Simulation summary

loss of CH$_{3}$ from adsorbed Al(CH$_{3}$)$_{3}$, giving Al(CH$_{3}$)$_{2}$* and CH$_{3}$*, on Al-terminated Al$_{3}$Ti(110) already carrying 3.6 N(CH$_{3}$)$_{2}$ per nm² (1.4 nm² of surface per periodic cell) was studied in RPBE//rev-vdW-DF2 (remark: an adsorbed state may be short-lived; it may split as it lands; the layer rearranges into a higher form than its reference, and a lower one may exist; the barrier may be far too high, as the top wasn't joined to the reactant; no saddle, as the path falls straight to the products; further bonds break past the saddle; the reactant is unbound in this method, so this means little), where its peak energy of the proposed reaction pathway with respect to the adsorbed reactant equals 1.67 eV.